AgLi3Lu4Se8 (P-3m1) | PET-OMAD-S (machine-learned potential) | bulk modulus B0: 52 GPa
Ga3Al2P2Sb3 (I-4m2), on the lattice of Ga3Al2As2Sb3 | MACE-MPA-0 (machine-learned potential) | bulk modulus B0: 47 GPa
CoNi (Pmma), at 20 GPa | EAM (force field) | bulk modulus B0: 250 GPa
NbMnFeGa (P-43m) | MACE-MPA-0 (machine-learned potential) | bulk modulus B0: 184 GPa
Co4InNi (P-6m2) | r2SCAN+rVV10 | bulk modulus B0: 169 GPa
Ag2GeS3SeSr (P2) | PET-MAD-S 1.6 (machine-learned potential) | bulk modulus B0: 41 GPa
Ti3Co4Ag (R-3m) | DFT (PBEsol) | bulk modulus B0: 196 GPa
Li7In (P-1) | HISS | bulk modulus B0: 18 GPa
Ag2HgSe4Si (Pmn21) | PET-OMAD-S (machine-learned potential) | bulk modulus B0: 52 GPa
Co3Fe4Mn (Pmm2) | MEAM (force field) | bulk modulus B0: 203 GPa
CrN2Ta (Cm) | MACE-MPA-0 (machine-learned potential) | bulk modulus B0: 259 GPa
CrFeP2Sr (I-4m2) | HSE06 hybrid DFT (remark: doubtful) | bulk modulus B0: 45 GPa
NiRuZr4 (P4/mmm) | PET-OMat-S (machine-learned potential) | bulk modulus B0: 123 GPa
CuInMg2S4 (I-42m) | r2SCAN meta-GGA | bulk modulus B0: 66 GPa
AlAs7GaIn5 (R3m) | PET-MAD-S 1.6 (machine-learned potential) | bulk modulus B0: 68 GPa
CoFe2Ni2Pt (P4mm) | DFT (PBEsol) | bulk modulus B0: 224 GPa
C5TaTi4 (I4/m) | DFT (PBEsol) | bulk modulus B0: 284 GPa
Mn2CoPd (P4/mmm) | PET-OMat-S (machine-learned potential) | bulk modulus B0: 152 GPa
CuLa3N3 (P4/mmm) | r2SCAN meta-GGA | bulk modulus B0: 121 GPa
Al8As7Sb (I-42m) | MACE-MPA-0 (machine-learned potential) | bulk modulus B0: 78 GPa
Al3CuNi4 (Pmmm) | DFT (PBEsol) (remark: doubtful: it relaxed to a cell whose proportions differ from the given one's by over 8%) | bulk modulus B0: 179 GPa
Nb3Cr (C2/m) | DFT (PBEsol) | bulk modulus B0: 196 GPa
CdLaAu2Zn2 (C2/m), on the lattice of MgLaAu2Zn2 | DFT (PBEsol) | bulk modulus B0: 95 GPa
Co2CuNi (I-4m2) | DFT-LDA | bulk modulus B0: 242 GPa
Mg2S3TeZn2 (R3m) | DFT (PBEsol) | bulk modulus B0: 57 GPa
R-Nb2O5 (C2/m) | rVV10 | bulk modulus B0: 152 GPa
AgZn5 (F-43m) | HSE06 hybrid DFT | bulk modulus B0: 78 GPa
SrLa2Zn3Ag3 (P-62m) | PET-OMat-S (machine-learned potential) | bulk modulus B0: 45 GPa
Sc3CuAu (P2/m) | PET-OMat-S (machine-learned potential) | bulk modulus B0: 77 GPa
CaBe2Ge2-type Co2P2U | r2SCAN meta-GGA | bulk modulus B0: 188 GPa
C2Ga2Ta5Ti (Amm2) | r2SCAN meta-GGA | bulk modulus B0: 222 GPa
ClN3Pb (P21/m) | PET-OMAD-S (machine-learned potential) | bulk modulus B0: 43 GPa